First-principles data

1. α-gallium(III) nitride, B_Ga–Cd_Ga center, charge 0, spin 1/2, about C1 symmetry, nucleus: Ga with 4 N at 1.94 to 2.00 Å, 3.28 Å from the atom with the most spin: r2SCAN on HSE06 geometries ⁶⁹Ga quadrupolar coupling constant CQ 6.85 MHz, spin density integrated over the atom's Voronoi cell -0.002 electrons
2. β-gallium(III) oxide, Al_Ga–Zn_Ga center, charge 0, spin 1/2, on the Ga site with 4 O at a mean 1.84 Å and the Ga site with 6 O at a mean 2.00 Å, about C1 symmetry, nucleus: Ga with 4 O at 1.83 to 1.87 Å, 3.26 Å from the atom with the most spin: HSE06 ⁶⁹Ga quadrupolar coupling constant CQ 19.6 MHz, EFG asymmetry (Vxx − Vyy)/Vzz 0.70, spin density integrated over the atom's Voronoi cell -0.002 electrons, l = 0 projected spin population in the atom's PAW sphere -0.001 electrons, spin-up minus spin-down p occupation in the atom's PAW sphere -0.002 electrons, d-projected spin magnetization within the atom's PAW sphere 0.001 electrons